First-principles data

According to DFT-r2SCAN, CaAl2Sn2 (P-3m1) has a reflectivity for light of wavelength 450 nm of 61 %, a reflectivity for light of wavelength 550 nm of 53 %, a reflectivity for light of wavelength 633 nm of 51 % and a reflectivity for light of wavelength 650 nm of 51 %.
At the r²SCAN+U level, Rb3CaV2F9 (P-3m1) shows a mean atomic volume of 15.6 Å³/atom.
At the DFT-r2SCAN level, orthorhombic Sc2RhPdGa4 intermetallic (Amm2) shows a mean atomic volume of 16.6 Å³/atom.
At the r²SCAN+rVV10 level, monoclinic Tl2HfSb2O6 (C2/m) shows a main component Vzz of the EFG tensor at Sb of -27.7 ×10²¹ V/m², a ηQ(Sb) of 0.18, an unsigned quadrupole coupling constant (QCC) of Sb of 364 MHz and a max. NQR freq. (Sb) of 108 MHz.
At the DFT-r2SCAN level, Cu3OsCl8 (C222) shows an Os atomic magnetic moment μ(Os) of 0.86 Bohr magnetons.
According to DFT-HSE06, Sc2W3O12 (Pbcn) has a calculated minimum direct band gap of 5.86 eV, a calculated band gap in the presence of spin-orbit coupling of 5.76 eV and a calculated Eg^dir (with SOC) of 5.85 eV.
According to DFT-r2SCAN, triclinic NaNdP2S6 (P-1) has a mean Bader effective charge QB of Na of 0.89 e, a mean Bader effective charge QB of Nd of 2.00 e, a mean Bader effective charge QB of P of 1.37 e and a mean Bader effective charge QB of S of -0.94 e.
According to DFT-r2SCAN, monoclinic Y4Zr2Sn3N3 (yttrium zirconium tin nitride) (C2/c) has a shortest Zr–N bond length of 2.27 Å, a shortest Y–N bond length of 2.42 Å and a minimum Sn–Sn interatomic distance of 3.09 Å.
According to r²SCAN+rVV10 shifted to the HSE06 gap, rhombohedral CsBe2SbBr8 (R-3) has an absorption threshold for vertical transitions at α = 1 μm⁻¹ of 3.61 eV, a calculated absorption edge offset above Eg of 0.10 eV, an absorption threshold for vertical transitions at α = 10 μm⁻¹ of 3.62 eV, a coefficient of direct absorption for 589 nm light of 0.00 per μm and an ideal solar cell efficiency η (thickness L = 0.5 μm, direct absorption) of 0.8 %.
According to DFT-r2SCAN, hexagonal Ba3Sr3Zn2In intermetallic (P-62m) has a shortest Sr–Zn bond length of 3.25 Å and a shortest Ba–In bond length of 3.59 Å.
At the r²SCAN+rVV10 level, Ag2Br3 (C2/m) shows a mean Bader effective charge QB of Ag of 0.60 e and a mean Bader effective charge QB of Br of -0.40 e.
At the r²SCAN+rVV10 level, orthorhombic BaAu2InS4 (barium gold indium sulfide) (I222) shows a Ba 5d PDOS at EF (states/eV/Ba atom) of 0.028, an Au 5d PDOS at EF (states/eV/Au atom) of 0.36, an In 5s PDOS at EF (states/eV/In atom) of 0.010, an In 5p PDOS at EF (states/eV/In atom) of 0.029 and a S 3p PDOS at EF (states/eV/S atom) of 0.33.
According to r²SCAN+rVV10, monoclinic K3CePu2S6 (potassium cerium plutonium sulfide) (C2/m) has a calculated bandgap energy of 0.26 eV.
According to r²SCAN+rVV10, CH4N4O2 (Fdd2) has a heat of formation of -0.27 eV per atom.
At the DFT-r2SCAN level, K2IrCuH6 (P-3m1) shows a calculated bandgap energy of 2.03 eV.
At the DFT-HSE06 level, monoclinic KSrCdBr5 (potassium strontium cadmium bromide) (C2/c) shows a calculated bandgap energy of 4.56 eV.
According to r²SCAN+U, orthorhombic copper manganite (CuMn2O4) (Imma) has a Cu atomic magnetic moment μ(Cu) of -0.63 Bohr magnetons.
At the r²SCAN+rVV10 level, tetragonal SrRuSb2 (strontium ruthenium antimonide) (P4/nmm) shows a reflectivity for light of wavelength 450 nm of 46 %, a reflectivity for light of wavelength 550 nm of 46 %, a reflectivity for light of wavelength 633 nm of 55 % and a reflectivity for light of wavelength 650 nm of 56 %.
At the r²SCAN shifted to the HSE06 gap level, orthorhombic Mg2OSe (Pmmn) shows an absorption threshold for vertical transitions at α = 1 μm⁻¹ of 3.78 eV, a calculated absorption edge offset above Eg of 0.21 eV, an absorption threshold for vertical transitions at α = 10 μm⁻¹ of 4.92 eV, a coefficient of direct absorption for 589 nm light of 0.00 per μm and an ideal solar cell efficiency η (thickness L = 0.5 μm, direct absorption) of 0.4 %.
According to DFT-r2SCAN, rhombohedral BaCa2Ag2In2 intermetallic (R-3m) has a plasma frequency ωp of 3.37 eV, a vF,rms of 3.68 ×10⁵ m/s, a product of resistivity and mean free path of 21.4 ×10⁻¹⁶ Ω m², an ωp,min of 0.97 eV, a maximum plasma energy ħω_p of 4.07 eV and a best-axis ρλ of 15.4 ×10⁻¹⁶ Ω m².
At the r²SCAN+U level, triclinic BaFe(BO3)2 (P-1) shows a main component Vzz of the EFG tensor at B of 2.67 ×10²¹ V/m², a ηQ(B) of 0.23, an unsigned quadrupole coupling constant (QCC) of B of 2.63 MHz and a max. NQR freq. (B) of 1.32 MHz.
At the DFT-r2SCAN level, orthorhombic BaAg3Al5 intermetallic (Cmcm) shows a Ba 5p electron count per atom (filled states) of 6.0, a DOS-weighted average of E − EF over occupied Ba 5p states of -13.72 eV, an Ag 4d electron count per atom (filled states) of 9.7, a DOS-weighted average of E − EF over occupied Ag 4d states of -5.92 eV, an Al 3p electron count per atom (filled states) of 2.4 and a DOS-weighted average of E − EF over occupied Al 3p states of -3.31 eV.
According to DFT-r2SCAN, orthorhombic Ag2ZnGa intermetallic (Imm2) has an elastic constant C44 of 41.5 GPa, an elastic constant C55 of 32.0 GPa and an elastic constant C66 of 40.1 GPa.
According to DFT-r2SCAN, monoclinic Ca3Au3Sn intermetallic (C2/m) has a mean atomic volume of 25.3 Å³/atom.